DFT results

compound & space group & system & experimental value & functional & calculated minimum direct band gap [eV] \\
\hline
rock-salt MgSe & Fm-3m & at 6 GPa & MgSe (zinc blende, F-43m) at ambient pressure: band gap 4.05 eV (300 K) & PBE0 & 4.824 \\
rhombohedral YIn$_{3}$GaN$_{5}$ & R3m, rhombohedral & - & - & GW (G0W0@HSE06) & 1.132 \\
SrCaSn2N4 & P4mm & - & - & r2SCAN0 & 3.213 \\
orthorhombic Ca$_{2}$ZnO$_{3}$ & Immm, orthorhombic & - & - & GW (G0W0@r2SCAN) & 4.781 \\
orthorhombic RuGa$_{2}$ & Fddd, orthorhombic & - & - & DFT-HSE06 & 1.517 \\
monoclinic Cs$_{2}$Li$_{2}$ThO$_{4}$ & C2/m, monoclinic & on the lattice of Rb2Li2ThO4 & - & DFT-HSE06 & 4.230 \\
tetragonal CsMg$_{4}$PAs$_{2}$ & P4/mmm, tetragonal & - & - & vdW-DF3-opt1 & 1.271 \\
Cd4PbS4Se & R3m & - & - & DFT-PBEsol & 1.143 \\